r²SCAN predicts that Hf₀.₅Zr₀.₅O₂ (polar orthorhombic Pca2₁) doped with Sr on 6.25% of the cation sublattice and charge-balanced by vacancies on 3.12% of O sites (single-domain (111) epitaxial film at -2% in-plane biaxial strain, single Hf₁₅Zr₁₅Sr₂O₆₂ SQS, 1 ∥ long axis, 3 ∥ polarization defined relative to the fluorite phase) (remark: not checked against measurements) has a second-order elastic constant C11 of 369 GPa, a second-order elastic constant C22 of 372 GPa, a second-order elastic constant C33 of 375 GPa, a second-order elastic constant C23 of 129 GPa, a second-order elastic constant C13 of 127 GPa and a second-order elastic constant C12 of 154 GPa.

GGA-PBEsol gives ZrO₂ (polar orthorhombic Pca2₁) doped with Lu on 6.25% of the cation sublattice and charge-balanced by vacancies on 1.56% of O sites (single-domain (001) epitaxial film at +2% in-plane biaxial strain, single Zr₃₀Lu₂O₆₃ SQS, 1 ∥ long axis, 3 ∥ polarization defined relative to the fluorite phase) (remark: not checked against measurements) a second-order elastic constant C11 of 249 GPa, a second-order elastic constant C22 of 338 GPa, a second-order elastic constant C33 of 328 GPa, a second-order elastic constant C23 of 107 GPa, a second-order elastic constant C13 of 78 GPa and a second-order elastic constant C12 of 80 GPa.

rev-vdW-DF2//r²SCAN+rVV10 gives F₂ on the chlorinated monoclinic HfO₂ (1̄11) surface (Cl: 2.3 terminal, 6.9 bridging per nm²) (coverage 0.76 per nm², reacted: split into 2 × F (on Hf), 1 F-F bond opened) (remark: not checked against measurements; other products may be lower) a reaction energy for chemisorption from the gas, with reaction at the surface (negative = exothermic) of -4.82 eV.

RPBE//r²SCAN+rVV10 predicts that a full inhibitor layer of isopropanol (bound by iPrOH → C3H7O* + ½ H2) on bare Mo(110) (1.54 nm² cell, 3.9 molecules per nm²) (remark: r2SCAN+rVV10 missed its lab check on layers' densities and losses; the full layer's count is a toss-up) has a mean ΔE_rxn per molecule of -0.56 eV and a ΔE for re-adding the most weakly bound molecule to the layer of -0.03 eV.